{"compound": "initially adsorbate-free Mo(110) slab with F added at an areal density of 3.6 nm⁻²", "system": "recoil ejection of MoF from the surface, kick along the outward normal to the group MoF as a whole with ligands that it shared with its neighbours, which has 10 Mo-Mo and 2 F-Mo bonds to the surface and whose Mo lies 1.43 Å below the highest atom, 0.84 nm² cell at 0 K", "method": "r2SCAN", "mean length of the Mo-Mo bonds anchoring it to the surface, before the kick [Å]": 2.88, "mean fluorine-molybdenum bond length to the surface before the kick [Å]": 2.23, "d_Mo–F (intragroup, before kick) [Å]": 2.30, "initial net Bader charge of the group [e]": -0.58, "Bader charge on the kicked Mo atom before the kick [e]": 0.15, "mean partial charge from Bader analysis on the molybdenum attached to it before momentum transfer [e]": 0.08}